KZrTe2 (No. 160) by hybrid DFT (HSE06) -> density of states within about 0.2 eV of the Fermi level 0.499 states/eV per atom, mean Fermi velocity 4.595 10⁵ m/s
Rb2TaCl6 (No. 225) by DFT (PBEsol) -> density of states within about 0.2 eV of the Fermi level 0.984 states/eV per atom, shear modulus (Hill average) 7.59 GPa, Young's modulus (Hill average) 19.27 GPa, elastic constant C11 21.34 GPa, elastic constant C12 10.30 GPa, elastic constant C44 9.39 GPa
Y5AuSe4 (No. 87), (100) face, 4.5-Å-thick slab by DFT (PBEsol) (remark: doubtful) -> density of states within about 0.2 eV of the Fermi level 0.662 states/eV per atom
Ca3Ag2 (No. 127) by HSE12s -> density of states within about 0.2 eV of the Fermi level 0.672 states/eV per atom